Calculated properties

ZnCu4NiSe8 (R3m); TM (remark: doubtful: it includes the strain energy of another functional's geometry); Zn5NiSe8–Cu5NiSe8 mixing energy (F-43m endmembers as reference) 3.741 meV/atom